DFT results

PBEsol predicts that Co20Al3B6 (Fm-3m) has a ρ_calc of 7.99 g/cc, a decomposition energy (negative if stable) of 2 meV/atom and a density of states at the Fermi level of 0.94 per eV per atom.
r2SCAN+U predicts that SnIn3Fe3CoO12 (P6_3mc, #186) has a ρ_calc of 6.17 g/cc and a decomposition energy (negative if stable) of 27 meV/atom.
r2SCAN+U predicts that ZnCo3Fe7GeO16 (P1) has a ρ_calc of 5.39 g/cc and a decomposition energy (negative if stable) of 14 meV/atom.
r2SCAN+rVV10 gives CdSn2As2 (C2) a ρ_calc of 5.66 g/cc, a decomposition energy (negative if stable) of 12 meV/atom, a cohesion energy of 3.01 eV/atom and a density of states at the Fermi level of 0.00 per eV per atom.
r2SCAN+U gives the indium titanium oxide InTiO3 (P-31m, #162) a ρ_calc of 4.48 g/cc and a decomposition energy (negative if stable) of 19 meV/atom.
r2SCAN predicts that intermetallic Fe6Ir7Ga (R-3, #148) has a ρ_calc of 15.43 g/cc, a decomposition energy (negative if stable) of 0 meV/atom, a cohesion energy of 6.01 eV/atom and a density of states at the Fermi level of 0.26 per eV per atom.
r2SCAN+rVV10 gives SnOHBr (P-42_1c, #114) (NM calculation) a ρ_calc of 4.66 g/cc and a cohesion energy of 3.61 eV/atom.
r2SCAN+rVV10 gives the indium aluminum tin nitride InAlSn3N4 (P3m1, #156) a ρ_calc of 5.12 g/cc, a decomposition energy (negative if stable) of 91 meV/atom, a cohesion energy of 4.32 eV/atom and a density of states at the Fermi level of 0.19 per eV per atom.